Within r²SCAN+rVV10, Ag2CrGaF8 [Cmmm, no. 65] (remark: doubtful: it includes the strain energy of another functional's geometry) is found to have a formation energy from the elements of -2.35 eV/atom.